Computed values

| Compound | Space group | Theory | Result |
|---|---|---|---|
| SnAs2O6F2 | P-3m1 | HSE06+D3 | theoretical density 4.066 g cm⁻³; mean nearest-neighbor separation 1.692 angstrom; lattice constant a 5.561 angstrom; mean bond length between the Sn site and its 6 nearest neighbours 2.014 angstrom |
| trigonal GeSSe | P3m1, #156 | r²SCAN+D3(BJ) | DOS near EF (about ±0.2 eV) 0.089 states/eV per atom |
| tetragonal Sn₈PbSi | I-4, #82 | GFN1-xTB (tight binding) | volume per atom 33.4 Å³/atom |
| trigonal Ta₂Nb₃TiC₆ | P3m1, #156 | r²SCAN | ab-plane electron-phonon resistivity at 300 K 25.48 μΩ-cm; e-ph resistivity at 300 K (I ∥ c) 26.27 μΩ-cm; electron-phonon coupling parameter 0.858; electronic mean free path at T = 300 K 3.515 nm |